DFT results

[r2SCAN+SOC] (11-20) CaHSBr surface (P63mc), d_slab = 10.8 Å (remark: doubtful: it includes the strain energy of another functional's geometry): surface energy per unit area = 0.34 J/m2
[BEEF-vdW] RbCuCl3 (rubidium copper trichloride) (I4/mcm), (100) facet, d_slab = 10.5 Å (remark: doubtful: it includes the strain energy of another functional's geometry): surface energy per unit area = 0.15 J/m2
[PET-MAD-S 1.6 (machine-learned potential)] (010) Sc2Pd2Ge3 surface (Cmcm), d_slab = 8.8 Å: surface energy per unit area = 0.98 J/m2
[HSE06 hybrid DFT] RbSbF3Br (P-1), (010) surface, 20.4 Å film: surface energy per unit area = 0.10 J/m2
[BLYP] (100) Hf2Al surface (I4/mcm), d_slab = 6.8 Å (remark: doubtful: it includes the strain energy of another functional's geometry): surface energy per unit area = 1.59 J/m2
[PBEsol+D3] KCuS (Pnma), (001) surface, 15.5 Å film (remark: doubtful: it includes the strain energy of another functional's geometry): surface energy per unit area = 0.50 J/m2
[HSE06 hybrid DFT] (100) Tl5Br4I surface (C2/m), d_slab = 20.3 Å: surface energy per unit area = 0.14 J/m2
[r2SCAN meta-GGA] Nb3C2 (R-3c), (0001) surface, 7.5 Å film: surface energy per unit area = 3.40 J/m2
[HSE06 hybrid DFT] ZrRh8Sb2 (Immm), (001) surface, 12.1 Å film (remark: doubtful: it includes the strain energy of another functional's geometry): surface energy per unit area = 1.90 J/m2
[DFT-LDA] (010) SnGeSeTe surface (R3m), d_slab = 4.2 Å (remark: doubtful: it includes the strain energy of another functional's geometry): surface energy per unit area = 0.35 J/m2
[SG4] (010) Ba2SrSn2Sb4 surface (C2/m), d_slab = 10.7 Å (remark: doubtful: it includes the strain energy of another functional's geometry): surface energy per unit area = 0.48 J/m2
[DFT (PBEsol)] (010) MnFe3Co surface (Cm), d_slab = 7.9 Å: surface energy per unit area = 2.88 J/m2
[r2SCAN+SOC] (11-20) YAgSe2 surface (P-3m1), d_slab = 8.0 Å (remark: doubtful: it includes the strain energy of another functional's geometry): surface energy per unit area = 0.62 J/m2
[DFT (PBEsol)] Ti2NbCN2 (I4mm), (100) surface, 6.1 Å film: surface energy per unit area = 3.12 J/m2
[HISS] (101) Mo4Rh5Zn surface (P4/mmm), d_slab = 10.8 Å (remark: doubtful: it includes the strain energy of another functional's geometry): surface energy per unit area = 2.92 J/m2
[HSE06 hybrid DFT] (100) Mg2Pd2In3 surface (C2/m), d_slab = 4.6 Å (remark: doubtful: it includes the strain energy of another functional's geometry): surface energy per unit area = 0.94 J/m2
[MACE-MPA-0 (machine-learned potential)] (110) VW2Ge3Si3 surface (I4mm), d_slab = 9.1 Å: surface energy per unit area = 1.43 J/m2
[r2SCAN meta-GGA] (010) SrLaIr2Ge4 surface (Amm2), d_slab = 4.4 Å: surface energy per unit area = 1.02 J/m2
[PET-MAD-S 1.6 (machine-learned potential)] Tl2GeF6 (Fm-3m), (110) surface, 12.0 Å film: surface energy per unit area = 0.19 J/m2
[r2SCAN meta-GGA] (100) Ca2CdAsSb surface (Cmc21), d_slab = 4.4 Å: surface energy per unit area = 0.72 J/m2
[r2SCAN meta-GGA] (100) V7W2Mo2 surface (C2/m), d_slab = 10.8 Å: surface energy per unit area = 3.23 J/m2
[BLYP] (010) IrCo2Cu2Al5 surface (C2/m), d_slab = 6.0 Å (remark: doubtful: it includes the strain energy of another functional's geometry): surface energy per unit area = 1.30 J/m2
[mBEEF] CaYPd4Al2 (P-6m2), (11-20) surface, 6.5 Å film (remark: doubtful: it includes the strain energy of another functional's geometry): surface energy per unit area = 1.24 J/m2
[DFT (PBEsol)] CsRbAuP (Ama2), (010) surface, 19.0 Å film: surface energy per unit area = 0.46 J/m2